At the r²SCAN level, La3Ni2B2N3(110) (I4/mmm, #139) (spin polarisation off) shows a surface energy of 1.07 J/m².
At the r²SCAN level, Cu12IrO4(PO4)3 (P1, #1) shows a formation energy of -1.06 eV per atom.